Computed values

Ga6InAs4Sb3 in No. 1 by HSE → calculated largest eigenvalue gap in the neighborhood of the Fermi level 0.436 eV, calculated E_gap (HOMO-LUMO) 0.436 eV
Ca3C3Cl2 in No. 63 by evGW@r2SCAN → calculated largest eigenvalue gap in the neighborhood of the Fermi level 3.063 eV, calculated E_gap (HOMO-LUMO) 3.063 eV
GaCsBr4 in No. 62 by HSE → calculated largest eigenvalue gap in the neighborhood of the Fermi level 4.712 eV, calculated E_gap (HOMO-LUMO) 4.712 eV
Zn2GeSi2O8 in No. 12, Sb_Si, 10% Sb doping by HSE → calculated largest eigenvalue gap in the neighborhood of the Fermi level 2.141 eV, calculated E_gap (HOMO-LUMO) 1.519 eV, total spin moment per cell 1 μB, highest spin magnetic moment among all atomic sites 0.221 μB
ordered In0.375Ga0.125Al0.5P in No. 156, Ge_Al (site 2 of 4), substitution level 1/12 by GGA-PBEsol (remark: doubtful) → calculated largest eigenvalue gap in the neighborhood of the Fermi level 0.351 eV
ordered Ba0.5Sr0.25Ca0.25S in No. 10, Se_S (next to 3 Ba, 2 Ca and 1 Sr), 12.5% Se doping by GGA-PBEsol → calculated largest eigenvalue gap in the neighborhood of the Fermi level 1.944 eV, calculated E_gap (HOMO-LUMO) 1.944 eV
TlFrCl3 in No. 148, Cs_Fr, substitution level 1/6 by r²SCAN → calculated largest eigenvalue gap in the neighborhood of the Fermi level 1.546 eV, calculated E_gap (HOMO-LUMO) 1.347 eV
Cd2BaCs2Se4 in No. 12 by GW (G₀W₀@r2SCAN) → calculated largest eigenvalue gap in the neighborhood of the Fermi level 2.678 eV, calculated E_gap (HOMO-LUMO) 2.678 eV
Cd3Mg3S2Se4 in No. 156, Br_S (next to 4 Mg), substitution level 1/8 by PBEsol+D3(BJ) → calculated largest eigenvalue gap in the neighborhood of the Fermi level 0.838 eV, calculated E_gap (HOMO-LUMO) 0.000 eV
lithium niobate-type ZnGeO3, Nb_Ge, substitution level 1/8 by HSE → calculated largest eigenvalue gap in the neighborhood of the Fermi level 3.295 eV, calculated E_gap (HOMO-LUMO) 0.567 eV, total spin moment per cell 1 μB, highest spin magnetic moment among all atomic sites 0.761 μB
Sb2AsS2 in No. 12, In_Sb (3-fold site), substitution level 1/12 by HSE06+D3 → calculated largest eigenvalue gap in the neighborhood of the Fermi level 1.018 eV, calculated E_gap (HOMO-LUMO) 1.018 eV
SnFeNbLi in No. 216 by DD-RSH-CAM → calculated largest eigenvalue gap in the neighborhood of the Fermi level 0.650 eV, calculated E_gap (HOMO-LUMO) 0.650 eV
Zn2Cd3MgO6 in No. 6, La_Mg, substitution level 1/4 by HSE → calculated largest eigenvalue gap in the neighborhood of the Fermi level 1.558 eV, calculated E_gap (HOMO-LUMO) 0.000 eV
BiBaO3 in No. 146 by HSE12s → calculated largest eigenvalue gap in the neighborhood of the Fermi level 2.687 eV, calculated E_gap (HOMO-LUMO) 2.687 eV
ordered Cd0.75Zn0.25Se in No. 215, In_Zn, substitution level 1/4 by rMS-RPBEl → calculated largest eigenvalue gap in the neighborhood of the Fermi level 0.829 eV, calculated E_gap (HOMO-LUMO) 0.000 eV
InAgMg2Te4 in No. 121, Ge_In, substitution level 1/4 by HSE → calculated largest eigenvalue gap in the neighborhood of the Fermi level 0.893 eV, calculated E_gap (HOMO-LUMO) 0.000 eV